1. cubic boron nitride, vacancy-carbon pair (V_B–C_B), charge +1, spin 3/2, about Cs symmetry, nucleus: B with 4 N at 1.52 to 1.59 Å, 4.08 Å from the atom with the most spin, mean of 2 alike: HSE (remark: the sign means little, as η is near 1) CQ(¹¹B) -0.51 MHz, η 0.97
2. the reaction Al(C2H5)F* → AlF* + C2H5* on Al-terminated Ni2Al3(10-11): rev-vdW-DF2 (remark: the barrier may be too low, as DFT didn't follow the whole path) dTS(Al-C), breaking bond 2.58 Å, ν‡ (magnitude of the imaginary frequency, fixed slab) 38 1/cm, net Bader charge of the adsorbate at the transition state -0.80 e, ΔE_ZPE‡ for the forward reaction -0.03 eV
3. amorphous In-Ga-Zn oxide (In:Ga:Zn = 3:2:1), O atom (bonded to 3 In and 1 Zn; 2.78 Å from the defect) at an O vacancy with one H 3.5 Å away (charge -1; as H on metal; the missing O was bonded to 1 Ga and 3 Zn; the metals nearest to the vacant site are Zn at 1.5 Å, Ga at 1.7 Å, Zn at 2.0 Å, In at 3.3 Å and Ga at 3.5 Å): LAK on r²SCAN geometries (remark: such values missed their lab check; a learned potential made the glass; metals trap two of the electrons, and in HSE06 such forms are almost never as stable as charge +1; the sign means little, as η is near 1) nuclear quadrupole coupling constant C_Q of ¹⁷O 1.63 MHz
4. near-interfacial As vacancy in the HfO2/InAs(001) heterostructure (In-terminated substrate), 1.9 Å into the InAs from interface 1, the upper cation-terminated (001) face of InAs against HfO2, at a site bonded to 4 In, Fermi level at the VBM of InAs, against grey As: r²SCAN (remark: one site in one model; includes a wider rearrangement of the stack; not checked against measurements) formation energy for a defect charge of -2 4.10 eV
5. diamond-cubic Ge in Fd-3m, Ga on Ge's site next to In on Ge's site, net spin 0 μB at charge 0 and 1 μB at charge -1: HISS + one-dimensional multiphonon theory with HSE06 coupling (remark: the pair isn't bound at some charges; from an extrapolated curve; other routes probably dominate; such values missed their lab check badly, and real capture can be far faster) electron capture cross section by direct multiphonon emission at 300 K for the defect in charge state 0 5.2e-19 cm²
6. atomic H on the Mo/Si-terminated tetragonal MoSi2(110) surface, the most weakly bound atom of an adsorbed layer of 9.3 H atoms/nm² (5 per cell), with the others left on the surface, most stable site: rev-vdW-DF2 (remark: metastable, as a structure with two adatoms bonded lies lower) max. host atom displacement (combined effect of all H in the cell) 0.10 Å, elastic energy stored in the cell's host lattice by all its hydrogen atoms 0.16 eV
7. alpha-Al2O3 in R-3c, Co on Al's site, charge +1, spin 1/2, about C3 symmetry, nucleus: Al with 6 O at 1.83 to 2.01 Å, 2.64 Å from the atom with the most spin: HSE (remark: the isotropic part lacks core polarization) isotropic hyperfine parameter a for ²⁷Al 7.50 MHz, ²⁷Al anisotropic hyperfine constant b (A∥ = a + 2b) 1.56 MHz
8. amorphous 1:4:1 indium-gallium-zinc oxide, O atom (bonded to 1 In and 2 Ga at 1.82 to 2.10 Å) (the lower in coupling of 2 such), defect-free quenched configuration #4: r²SCAN with semicore states (remark: such values missed their lab check; a learned potential made the glass) nuclear quadrupole coupling constant C_Q of ¹⁷O 4.33 MHz
9. monoclinic ZrO2 in P21/c, C on O's site next to La on Zr's site, charge 0, spin 1/2, on the O site with 4 Zr at a mean 2.21 Å, about C1 symmetry, nucleus: O with 1 C at 1.39 Å and 3 Zr at 2.23 to 2.45 Å, 1.39 Å from the atom with the most spin: HSE principal component of A(¹⁷O) with the smallest absolute value 9.63 MHz, ¹⁷O principal hyperfine coupling constant (middle by magnitude) 11.4 MHz, oxygen-17 hyperfine interaction tensor eigenvalue farthest from zero -90.5 MHz, core-polarization contribution to the ¹⁷O isotropic hyperfine coupling constant 28.2 MHz
10. CO adsorbed on hydroxylated MgO(111), with 13.1 bridging OH per nm², intact molecule, surface coverage 1.09 nm^-2: HSE06-D3//r²SCAN+rVV10 (remark: not checked against measurements) adsorbate binding energy Eb (more negative = stronger binding) -0.17 eV
11. a shorted capacitor of polar (Pca21) Hf0.5Zr0.5O2 (001) between RuAl(110) electrodes, 8 cation planes thick, ordered alloy, CsCl-type RuAl strained to fit the film, abrupt single-domain model, polarization counted from cubic fluorite, with 1/2 N added for each outermost cation at its top interface, polarized away from the top interface: r²SCAN+rVV10 (remark: not checked against measurements) electric field in the film perpendicular to the interfaces (positive in the polarisation direction) -0.4 MV/cm
12. Co substituting for Ru at the Σ9 (221)[1-10] symmetric tilt grain boundary in CsCl-type RuAl, 1.25 solute atoms per nm²: GGA-PBEsol (remark: not checked against measurements; the functionals disagree on the sign) energy of segregation from the same kind of site in bulk RuAl to the most stable site (negative if bound) 0.26 eV
13. amorphous 2:1:3 indium-gallium-zinc oxide, Zn atom (bonded to 4 O; 2.96 Å from the defect) at interstitial H (charge -1; as H on metal; nearest metals Ga at 1.6 Å, In at 1.9 Å, Zn at 2.7 Å, Zn at 3.0 Å and Ga at 3.2 Å): r²SCAN (remark: such values missed their lab check; a learned potential made the glass; usually not the lowest form at this charge; the sign means little, as η is near 1) ⁶⁷Zn NMR quadrupolar coupling parameter C_Q 10.3 MHz, quadrupole asymmetry parameter η 0.93
14. Si2N2O in Cmc21, Al on Si's site next to P on Si's site, charge -1, spin 1/2, about C1 symmetry, nucleus: N with 2 Si at 1.69 to 1.70 Å and 1 P at 1.89 Å, 1.89 Å from the atom with the most spin: PBEsol on HSE06 geometries (remark: this charge is never the stable one) isotropic hyperfine parameter A_iso of ¹⁴N 89.3 MHz, ¹⁴N anisotropic hyperfine constant b (A∥ = a + 2b) 9.43 MHz, e²Qq/h (¹⁴N) -2.27 MHz, Voronoi spin population of the atom 0.215 electrons
15. amorphous Ga-Zn-O with Ga:Zn = 1:5, Zn atom (bonded to 4 O; 2.43 Å from the defect) at an O vacancy holding two H (charge +2; as one H on metal and a hydroxyl; the missing O was bonded to 1 Ga and 3 Zn; nearest metals Ga at 1.7 Å, Zn at 2.1 Å, Zn at 2.1 Å, Zn at 2.3 Å and Zn at 3.4 Å): HSE06 on r²SCAN geometries (remark: such values missed their lab check; a learned potential made the glass) ⁶⁷Zn NMR quadrupolar coupling parameter C_Q 18.5 MHz
16. freestanding anatase-phase (I41/amd) TiO2 nanosheet with (101) faces and 6 cation layers, 2×1 cell, bare, 1 Ba_Ti + 1 V_O per 39 Å² cell, dopants in the second cation layer: LDA on r²SCAN+rVV10 geometries (remark: not checked against measurements) solution energy (taking up rock-salt BaO and giving off rutile TiO2) 0.443 eV per Ba, vacuum-level offset of the doped film minus that of the undoped film (dopant-side face relative to the opposite face) 0.27 eV
17. ditantalum nitride in P-3m1, free-standing 0.44 nm diameter [10-10] nanowire, 6 atoms per unit cell, composition Ta4N2, T = 300 K, transport along the wire axis: PBEsol on rescaled r²SCAN geometries (remark: not checked against measurements; functionals differ widely on its moments) ballistic conductance Gb 4.90 G₀, ballistic Landauer conductance per cross-sectional area G/A 2.54 ×10¹⁵ S/m², ratio of ballistic conductance per cross-sectional area to that of the bulk 3.65, conductivity normalised by its bulk value at the same constant τ 3.39
18. amorphous In-Ga-Zn oxide (In:Ga:Zn = 1:3:2), O atom (neighbours Ga at 1.91 Å (which has 4 O), Zn at 1.96 Å (4 O), Zn at 2.11 Å (4 O), In at 2.20 Å (5 O); 2.18 Å from the defect) at an O vacancy (charge +2; the missing O was bonded to 3 Ga and 1 Zn; nearest metals Ga at 2.1 Å, Ga at 2.3 Å, Ga at 2.3 Å, Zn at 2.4 Å and Ga at 3.0 Å): r²SCAN ΔSCF (remark: not checked against measurements; a learned potential made the glass; without the cell's charged background, about 0.2 eV higher per unit of positive charge) O 1s core-level binding energy shift relative to the O average in the defect-free film 0.67 eV
19. wurtzite ZnO in P63mc, Os on Zn's site, charge +1, spin 3/2, about Cs symmetry, nucleus: Os with 5 O at 1.96 to 2.25 Å, part of the defect and with the most spin: r²SCAN on HSE06 geometries (remark: transition-metal guests' couplings missed their lab check; the ground state is unsure; the orbital term is left out, and may be large; the isotropic part lacks core polarization; in a test radical the isotropic part was over 25% off the all-electron value) b(¹⁸⁹Os) (with A∥ = a + 2b) 28.0 MHz
20. reaction Cu(C2H4)* → Cu* + C2H4* on Al/Cu-terminated η2-CuAl(001) (axes b < c < a): RPBE//rev-vdW-DF2 (remark: this method puts whole depositions too far uphill) reaction energy E_rxn, non-interacting separate adsorbates -0.20 eV
21. NiCl2(10-14), ligand transfer Cl* + SiI(CH3)3 → I* + SiCl(CH3)3, which hands I to a top Ni atom (originally bonded to 5 Cl), 1.44 nm² cell: r²SCAN+rVV10 I-Ni separation at the saddle point (bond formed in the reaction) 2.62 Å, Si-Cl separation at the saddle point (bond formed in the reaction) 2.55 Å, silicon-iodine distance in the transition-state geometry, for the bond that breaks 3.14 Å, chlorine-nickel distance in the transition-state geometry, for the bond that breaks 2.44 Å, lower bound on the imaginary frequency of the first-order saddle point 109 1/cm
22. sublimation Al2(C8H15N2)2(Et)4(s) → Al2(C8H15N2)2(Et)4(g) (C8H15N2 has SMILES CCC(C)N=C1CCC[N-]1), crystal of discrete molecules packed in P21/c, 2 f.u. in the primitive cell: rev-vdW-DF2 (remark: this method missed its lab check on differences between like compounds; this functional's sublimation energies depend on the pseudopotentials) enthalpy of sublimation at 298 K 163.8 kJ/mol
23. HZO in Pc, oxygen divacancy (V_O–V_O), on the O site with 2 Hf + 2 Zr neighbours at a mean 2.19 Å and the O site with 2 Hf + 2 Zr neighbours at a mean 2.19 Å, net spin 0 μB at charge 0 and 1 μB at charge -1, metastable configuration at charge 0: r²SCAN (remark: one charge is never the lowest (negative U); the host also self-traps holes; such values missed their lab check) luminescence band width at 0 K for capture of a hole by the defect with charge -1 0.44 eV
24. amorphous In-Zn-O with In:Zn = 1:1, metal with a share of the trapped electrons at an O vacancy (charge 0): HSE06 ΔSCF on r²SCAN geometries (remark: not checked against measurements; a learned potential made the glass; some sites may ionize in a larger cell; some sites aren't minima in HSE06; some sites include a lasting rearrangement of the glass) mean shift in In 3d core-electron binding energy (ΔCEBE) across 26 sites where the atom is indium, measured from that element's average in the defect-free film -0.26 eV, minimum In 3d core-level binding-energy shift over 26 In sites (relative to the In mean in the defect-free film) -0.78 eV, In 3d core-level binding energy shift relative to the In average in the defect-free film (maximum over 26 sites where the atom is In) 0.19 eV, In 3d binding energy shift scatter (1σ, 26 sites where the selected atom is In) 0.26 eV, mean shift in In 3d core-electron binding energy (ΔCEBE) across the 10 sites whose first coordination shell is 3 O, measured from the In average in the defect-free film -0.22 eV, mean shift in In 3d core-electron binding energy (ΔCEBE) across the 10 sites whose first coordination shell is 4 O, measured from the In average in the defect-free film -0.24 eV